First-principles data

According to rev-vdW-DF2, BH3* + Cl* → BH2* + HCl* on Rh(211) (5.6 Cl/nm² precoverage) (1.07 nm² cell) (remark: the layer rearranges into a higher form than its reference, and a lower one may exist) has a transition-state B–H bond length for the bond being broken of 2.29 Å, a d_TS(H-Cl), forming bond of 1.39 Å, a magnitude of the imaginary vibrational wavenumber at the saddle point, slab kept rigid of 102 1/cm, a net Bader charge of the adsorbate at the transition state of 0.15 e and a ZPVE correction to the forward barrier height of -0.02 eV.